Calculated properties

Within r2SCAN+U, Fe(SO₄)₂ in P1 is found to have an average Fe Bader charge of 2.08 e, an average S Bader charge of 4.10 e and an average O Bader charge of -1.29 e.
LaMn₄O(BO₃)₃ in Cm was studied in HSE, where its largest absolute integrated magnetization in any Mn atomic sphere equals 4.25 Bohr magnetons.
Within r²SCAN, CeRu₃B₂ in P6/mmm is found to have an interband part of Im ε(ω) at a photon energy of 0.5 eV of 50, an interband part of Im ε(ω) at a photon energy of 0.75 eV of 47, an interband part of Im ε(ω) at a photon energy of 1 eV of 42, an interband part of Im ε(ω) at a photon energy of 1.25 eV of 44, an interband part of Im ε(ω) at a photon energy of 1.5 eV of 26 and an interband part of Im ε(ω) at a photon energy of 2 eV of 26.
V₃Ru in Immm was studied in r²SCAN, where its elastic modulus c11 equals 431 GPa, its elastic modulus c12 equals 150 GPa, its elastic modulus c13 equals 147 GPa, its elastic modulus c22 equals 371 GPa, its elastic modulus c23 equals 206 GPa and its elastic modulus c33 equals 347 GPa.